Computed values

Zr10AuBi6 (P-31m)
functional: r2SCAN
electronic density of states at the Fermi level N(EF): 0.67 per eV per atom

Ir5CuZn6 (Cmmm)
functional: r2SCAN
electronic density of states at the Fermi level N(EF): 0.49 per eV per atom

Ca2La2Rh3 (R-3m)
functional: r2SCAN
electronic density of states at the Fermi level N(EF): 0.46 per eV per atom

BiSb9 (Cm)
functional: r2SCAN+rVV10
electronic density of states at the Fermi level N(EF): 0.038 per eV per atom

SrMg3Rh (Pm-3m)
functional: r2SCAN
electronic density of states at the Fermi level N(EF): 0.54 per eV per atom

Pd2Hg5 (P4/mbm)
functional: r2SCAN
electronic density of states at the Fermi level N(EF): 0.42 per eV per atom

La2Pd4BiAs3 (P-4m2)
functional: r2SCAN
electronic density of states at the Fermi level N(EF): 0.59 per eV per atom

Ti2Ta2Nb5 (P-1)
functional: r2SCAN
electronic density of states at the Fermi level N(EF): 1.44 per eV per atom

CrMnPtZn (F-43m)
functional: r2SCAN
electronic density of states at the Fermi level N(EF): 0.49 per eV per atom

Zr3Ni3Ga8 (C2/m)
functional: r2SCAN
electronic density of states at the Fermi level N(EF): 0.59 per eV per atom

V2O(BO3) (P21/c)
functional: r2SCAN+U
electronic density of states at the Fermi level N(EF): 0.36 per eV per atom

PbFe(BO3)2 (R-3)
functional: r2SCAN+U
electronic density of states at the Fermi level N(EF): 0.060 per eV per atom

ordered In0.875Al0.125 (Fm-3m)
functional: r2SCAN
electronic density of states at the Fermi level N(EF): 0.49 per eV per atom

Sr2Ca8Mg (C2/m)
functional: r2SCAN
electronic density of states at the Fermi level N(EF): 0.87 per eV per atom

YbNi2Zn3 (P6/mmm)
functional: r2SCAN
electronic density of states at the Fermi level N(EF): 0.63 per eV per atom

ZrAsP (Pnma)
functional: r2SCAN
electronic density of states at the Fermi level N(EF): 0.10 per eV per atom

Sr2Ga5Ge (Cmcm)
functional: r2SCAN
electronic density of states at the Fermi level N(EF): 0.28 per eV per atom

EuCu6P2 (P4/mmm)
functional: r2SCAN
electronic density of states at the Fermi level N(EF): 0.36 per eV per atom

Ir2CuSn4 (R-3m)
functional: r2SCAN
electronic density of states at the Fermi level N(EF): 0.37 per eV per atom

chalcopyrite TlCuS2 (I-42d)
functional: r2SCAN
electronic density of states at the Fermi level N(EF): 0.017 per eV per atom

Mg4Pd2Ag (R-3m)
functional: r2SCAN
electronic density of states at the Fermi level N(EF): 0.36 per eV per atom

YCo2Rh2B4 (P4_2mc)
functional: r2SCAN
electronic density of states at the Fermi level N(EF): 0.29 per eV per atom

Rb2KCu2Cl7 (I4/mmm)
functional: r2SCAN+U+rVV10
electronic density of states at the Fermi level N(EF): 0.15 per eV per atom

Ti3GaC (P2/m)
functional: r2SCAN
electronic density of states at the Fermi level N(EF): 0.56 per eV per atom

Pd12Cu6Au (R-3)
functional: r2SCAN
electronic density of states at the Fermi level N(EF): 1.05 per eV per atom

PtCu2 (I4_1/amd)
functional: r2SCAN
electronic density of states at the Fermi level N(EF): 0.50 per eV per atom

ordered IrGa0.8Al0.2 (P4/mmm)
functional: r2SCAN
electronic density of states at the Fermi level N(EF): 0.36 per eV per atom

Sc3MgN (Pm-3m)
functional: r2SCAN
electronic density of states at the Fermi level N(EF): 0.77 per eV per atom

La2Pd3PtAl4 (P-4m2)
functional: r2SCAN
electronic density of states at the Fermi level N(EF): 0.73 per eV per atom

Hf3RhIr2 (P4/mmm)
functional: r2SCAN
electronic density of states at the Fermi level N(EF): 0.64 per eV per atom

NbPdAs2 (Pnma)
functional: r2SCAN
electronic density of states at the Fermi level N(EF): 0.28 per eV per atom

Mg3RhAl3Si2 (P-62m)
functional: r2SCAN
electronic density of states at the Fermi level N(EF): 0.42 per eV per atom